r²SCAN+rVV10 run on a-SiO₂ (normal density, bond-switching model), one NH3 molecule, at one cell's lowest site, centred 2.28 Å from the nearest atom of the undisturbed glass, closest contact N to Si 2.03 Å, at rest (remark: the glass is a bond-switching model) finished: harmonic wavenumber of the guest with the glass held still (7th highest mode) = 730 cm-1, harmonic wavenumber of the guest with the glass held still (8th highest mode) = 720 cm-1, harmonic wavenumber of the guest with the glass held still (9th highest mode) = 350 cm-1, harmonic wavenumber of the guest with the glass held still (10th highest mode) = 240 cm-1, harmonic wavenumber of the guest with the glass held still (11th highest mode) = 210 cm-1, harmonic wavenumber of the guest with the glass held still (12th highest mode) = 190 cm-1